Simulation summary

| Formula | Space group | System | Theory | Remark | Base-10 logarithm of the solid solubility of carbon at 100 °C in atoms per matrix atom | Base-10 logarithm of the solid solubility of carbon at 400 °C in atoms per matrix atom | Base-10 logarithm of the solid solubility of carbon at 800 °C in atoms per matrix atom |
|---|---|---|---|---|---|---|---|
| tantalum metal | P4<sub>2</sub>/mnm | carbon at an interstitial site, under 1 bar each of CH4 and H2, if no compound forms | r²SCAN+rVV10 on rescaled r²SCAN geometries | the same calculation in r2SCAN missed its lab check on heats of solution; beyond the dilute limit, so only a formal value | 5.4 | 5.2 | 5.3 |